Calculated properties

PET-OMat-S+D3(BJ) (machine-learned potential) gives In2Ga4AlSb7 [Imm2, no. 44] a min. optical phonon freq. at Γ (imag. as negative) of 30.43 1/cm.
DFT-LDA predicts that H4NF [P6_3mc, no. 186] (under biaxial strain of +1% in the (0001) plane) has a min. optical phonon freq. at Γ (imag. as negative) of 58.68 1/cm, an average electronic part of the relative permittivity of 1.840, a zero-frequency electronic refractive index (directional average) of 1.357 and a birefringence (n_e − n_o) of 0.001. As measured, unstrained H4NF (solid, P63mc) has a refractive index of 1.315 (at 589 nm).
SevenNet-l3i5 (machine-learned potential) gives FePt3B2 [Fmm2, no. 42] (remark: doubtful: it relaxed to a cell whose proportions differ from the given one's by over 8%) a min. optical phonon freq. at Γ (imag. as negative) of -84.55 1/cm.
PET-OMat-S (machine-learned potential) gives B4P2AsSb [R3m, no. 160] a min. optical phonon freq. at Γ (imag. as negative) of 94.37 1/cm.
MEAM (force field) gives hcp nickel [P6_3/mmc, no. 194] (under uniaxial strain of +0.8% in the [1-100] direction) a min. optical phonon freq. at Γ (imag. as negative) of 156.9 1/cm.
DFT (r2SCAN) predicts that wurtzite gallium antimonide (under uniaxial strain of +1.2% in the [11-20] direction) has a min. optical phonon freq. at Γ (imag. as negative) of 38.64 1/cm.
PW91 gives tetragonal rutile tin dioxide (under biaxial strain of -1.5% in the (001) plane) a min. optical phonon freq. at Γ (imag. as negative) of 68.66 1/cm.
PET-MAD-S 1.6 (machine-learned potential) predicts that ordered W0.5Mo0.5O3 [P2_1, no. 4] (under biaxial strain of +2.4% in the (001) plane) has a min. optical phonon freq. at Γ (imag. as negative) of 59.57 1/cm.
DFT (PBEsol) predicts that zinc germanium nitride (ZnGeN2) [R3m, no. 160] (under uniaxial strain of +2% in the [0001] direction) has a min. optical phonon freq. at Γ (imag. as negative) of 120.5 1/cm.
PET-OMat-S (machine-learned potential) predicts that Sn5C3 [P-43m, no. 215] has a min. optical phonon freq. at Γ (imag. as negative) of 68.19 1/cm.
PET-OMat-S (machine-learned potential) gives Zr2VCo3Si3 [Amm2, no. 38] a min. optical phonon freq. at Γ (imag. as negative) of 110.7 1/cm.
DFT (PBEsol) predicts that YAlN2 [R-3m, no. 166] has a min. optical phonon freq. at Γ (imag. as negative) of 122.3 1/cm.
GFN1-xTB (tight binding) gives hexagonal-diamond germanium [P6_3/mmc, no. 194] ((0001) plane strained biaxially by -3%, remaining dimensions unchanged) a min. optical phonon freq. at Γ (imag. as negative) of 40.60 1/cm.
DFT (PBEsol) gives Al2PAs [R3m] (+3% biaxial strain in the (0001) plane, other dimensions held) a min. optical phonon freq. at Γ (imag. as negative) of 90.54 1/cm and an average electronic part of the relative permittivity of 9.172.
DFT (r2SCAN) predicts that Na2ZnHfO4 [C2/m, no. 12] (+3.6% [010]/[100] shear strain) has a min. optical phonon freq. at Γ (imag. as negative) of 106.6 1/cm.
DFT (PBEsol) gives PbCdTe2 [P3m1, no. 156] a min. optical phonon freq. at Γ (imag. as negative) of 10.59 1/cm.